Calculated properties

crystal & system & theory & remark & shortest Au-Au distance within the cluster [Å] & shortest distance to a surface O atom [Å] & net Bader charge on the cluster [e] & net Hirshfeld spin moment on the cluster [μB] & adhesion energy against the free cluster frozen in this shape (positive if bound) [eV] \\
\hline
Au_3 cluster on α-cristobalite SiO2(101) with 4.9 single silanols per nm² & energetically preferred flat adsorption geometry & r2SCAN+rVV10 & the flat form isn't level & 2.51 & 2.26 & -0.06 & 0.8 & 1.47 \\